crystal & case & functional & remark & lower limit of log10 of the uptake-rate ratio Mo(110)/SiO$_2$ at 250 °C & lower limit of log10 of the uptake-rate ratio Mo(110)/SiO$_2$ at 400 °C & lower limit of log10 of the uptake-rate ratio Mo(110)/SiO$_2$ at 550 °C & upper limit of log10 of the uptake rate on Mo(110) over that on SiO$_2$ at 250 °C & upper limit of log10 of the uptake rate on Mo(110) over that on SiO$_2$ at 400 °C & upper limit of log10 of the uptake rate on Mo(110) over that on SiO$_2$ at 550 °C \\
\hline
bare Mo(110) vs. a-SiO$_2$ (4.1 OH/nm²) & initial uptake of MoO2Br2 after the inhibitor aniline (100 Pa; a full layer wherever it stays), p$_{precursor}$ = 10 Pa & transition-state theory on r2SCAN+rVV10 (no better than guessing on published processes) & this method missed its lab check on sticking probabilities; first steps on ideal surfaces, not a film's selectivity; one patch of a glass that a learned potential made; the limits are for a further step that takes 1 s or no time; the slab has a lower form; this approach missed its lab check on selectivity & -8.7 & -6.8 & -5.5 & -6.2 & -4.8 & -4.0 \\